formula, symmetry, case, theory, remark, surface energy per unit area [J/m²]
Pd5Sb3, "C2/c, no. 15", (22-1) surface plane, r2SCAN, perhaps lowered by a distortion, 0.70
Pd4Pt2Au3Bi, I4/mmm, (116) surface, r2SCAN+rVV10, -, 1.55
Y12AuNb3O28, P2, (100) surface, r2SCAN, -, 1.23
ZnPt8, "P-3m1, no. 164", (10-11) surface plane, r2SCAN, -, 1.74